Calculated properties

According to r2SCAN+D3(BJ)+SOC, arsenic on the selenium site (As_Se) in Mo3S7SeTa (No. 156) (1 of 4 replaced) (remark: doubtful: it includes the strain energy of another functional's geometry) has a substitutional energy of 1.60 eV.

According to DFT (LDA), a neutral vacant palladium site (Va_Pd) (site 1 of 4) in Pd13Tl9 (No. 164) (44-atom host supercell) has a near-Fermi-level density of states (DOS, window half-width ≈ 0.4 eV) of 0.383 states/eV per atom.

According to DFT (LDA), a neutral Sn interstitial in Ag2SnTe3 (Cc) (36-atom cell, from the pure elements) (remark: doubtful: it includes the strain energy of another functional's geometry) has a formation enthalpy of 0.54 eV.

At the DFT (PBEsol) level, Ti2V4W3 (No. 164) shows a c33 of 278.2 GPa, a c44 of 72.01 GPa, a Poisson's ratio (Voigt–Reuss–Hill average) of 0.365, an aggregate compressional wave velocity VP of 5.257 km/s, a polycrystalline shear wave velocity of 2.422 km/s and an elastic Debye temperature θD of 333.5 K.

According to DFT (PBEsol), SrCaGa4 (F-43m) has a formation enthalpy of -0.46 eV per atom.

According to hybrid DFT (HSE06), a (001)-oriented surface of CoPt (No. 129) (7.2 Å thick film) has a calculated band gap Eg of 0.00 eV. In the lab, bulk CoPt (phase not stated) shows a band gap of 0 eV (metallic, no gap).

According to mBEEF, Ga4InP5 (No. 119) has a calculated direct gap Eg,dir of 1.914 eV.

According to HSEsol+SOC, an atomically thin sheet of BiGaSb2Se6 (No. 8) (2L) has a calculated direct gap Eg,dir of 1.016 eV.

According to DFT (PBEsol), neutral interstitial germanium (Ge_i) in Ge3Hf3Ti2 (No. 193) (32-atom host supercell) has a near-Fermi-level density of states (DOS, window half-width ≈ 0.4 eV) of 0.533 states/eV per atom.

At the DFT (PBEsol) level, a (110)-oriented surface of CsCl-type LaTl (8.3 Å thick film) shows a near-Fermi-level density of states (DOS, window half-width ≈ 0.2 eV) of 1.628 states/eV per atom.

According to DFT (PBEsol), Ga2In2S3Se (No. 42) has a formation enthalpy of -0.52 eV per atom.

According to DFT (PBEsol), a (100)-oriented surface of AlIr2Mg2 (No. 71) (7.8 Å thick film) has a γ_surf of 1.94 J m⁻².